Computed values

Formula, System, Theory, Mean net Bader charge of Nd [e], Mean net Bader charge of Hf [e], Mean net Bader charge of O [e]
Nd-doped antipolar orthorhombic Pbca HfO₂ with 6.25% Nd on the cation sites and 1.56% charge-compensating O vacancies on the O sites, "epitaxial constraint: polar phase (001), biaxial strain 0%, orientation of lowest energy for this phase, 1 SQS, Hf₃₀Nd₂O₆₃", r²SCAN+rVV10, 2.21, 2.73, -1.37